Simulation summary

## monoclinic antimony sulfoiodide in C2/m
optB86b-vdW results
ΔEf: -0.32 eV atom⁻¹
lab value: SbSI (phase not stated): formation enthalpy -25.4 kcal/mol (vapour pressure measurement)

## monoclinic calcium yttrium telluride CaY2Te4 in P2/m
r2SCAN+rVV10 results
ΔEf: -1.74 eV atom⁻¹

## orthorhombic niobium rhodium antimonide NbRhSb in Pnma
r²SCAN results
theoretical density: 9.88 g cm⁻³
decomposition energy ΔEd (compound minus competing phases): 221 meV per atom
cohesive energy of the solid: 5.19 eV atom⁻¹
D(EF): 0.37 per eV per atom

## orthorhombic Na2Te4O11 in Imm2
r²SCAN results
magnetic moment per atom: 0.00 μB/atom

## cubic PdAgCd2 intermetallic in Fm-3m
r2SCAN, from the optical spectrum results
free-carrier plasma energy: 8.79 eV

## tetragonal neodymium cobalt ruthenium boride NdCo2Ru2B4 in P-4
r2SCAN+rVV10 results
ΔEf: -0.46 eV atom⁻¹

## cubic sodium silver sulfide NaAg3S2 in Fd-3m
r²SCAN results
calculated EP at the smallest direct gap: 0.00 eV

## Li3PH2 in P4mm
r2SCAN+rVV10 results
pressure coefficient of the mean refractive index: 22.82 10⁻³ per GPa
stress-optical constant C_max: 22.7 per TPa
largest longitudinal-mode acousto-optic figure of merit: 40.3 10⁻¹⁵ s³/kg
maximum Brillouin figure of merit n⁷p²/(ρv): 1989 10⁻⁹ m² s/kg

## triclinic Sr3OI3Br in P-1
r2SCAN+rVV10 results
mean atomic volume: 32.6 Å³ per atom

## trigonal lithium samarium selenide LiSmSe2 in P3m1, temperature: 300, carriers: holes, doping: 19
perturbation theory (PBEsol) results
electronic contribution to the dielectric constant as entered in AMSET: 6.2

## rhombohedral cesium gold antimonide Cs3Au3Sb2 in R-3m
r2SCAN+rVV10 results
pressure coefficient of the mean refractive index: 68.02 10⁻³ per GPa
stress-optical constant C_max: 13.6 per TPa
largest longitudinal-mode acousto-optic figure of merit: 188.35 10⁻¹⁵ s³/kg
maximum Brillouin figure of merit n⁷p²/(ρv): 1764.1 10⁻⁹ m² s/kg

## triclinic Te7O12F4 in P1
r²SCAN results
ε∞: 4.08
lowest optical phonon frequency at Γ: 28 cm^-1
maximum phonon frequency ω_max at Γ (with NAC): 824 cm^-1
minimum eigenvalue of the static dielectric tensor: 11.89

## LaBe2N2 in I41/amd
r²SCAN results
ΔEf: -0.93 eV atom⁻¹

## tetragonal titanium disilicide in I4/mmm
rev-vdW-DF2 results
magnetic moment per atom: 0.00 μB/atom

## hexagonal Ga2SeS in P63mc
rev-vdW-DF2 results
mean atomic volume: 23.5 Å³ per atom

## UNbVO8 in P-1
r2SCAN, of the electrons alone, at long wavelengths results
n_max − n_min: 0.271
index of refraction: 2.451

## Lu6NiCu5Si6 in P-62m
r²SCAN results
magnetic moment per atom: 0.00 μB/atom

## orthorhombic magnesium iridium hydride Mg2IrH4 in Imm2
r²SCAN results
mean atomic volume: 10.2 Å³ per atom

## rhombohedral Sb2Se2S in R-3m
r2SCAN+rVV10 results
calculated Eg (freestanding monolayer): 0.79 eV

## hexagonal LiSc2CF3 in P63/mmc
r²SCAN results
modulus of elasticity in shear: 58.4 GPa
Young's modulus: 144 GPa

## trigonal BiSb2Te in P-3m1
r2SCAN, from the optical spectrum results
free-carrier plasma energy: 2.60 eV

## cubic magnesium nickel phosphide Mg6Ni16P7 in Fm-3m, compare: mixture
RPBE against the same mixture results
RPBE energy relative to the mixture of competing phases: 32 meV per atom

## BaMgTa2O6 in R3
r²SCAN results
theoretical density: 8.10 g cm⁻³
decomposition energy ΔEd (compound minus competing phases): 279 meV per atom
cohesive energy of the solid: 6.50 eV atom⁻¹
D(EF): 0.32 per eV per atom

## C49 HfSi2 in Cmcm
r²SCAN results
theoretical density: 8.00 g cm⁻³
decomposition energy ΔEd (compound minus competing phases): 10 meV per atom
D(EF): 0.22 per eV per atom
lab value: density 7.981 g/cm³ (X-ray)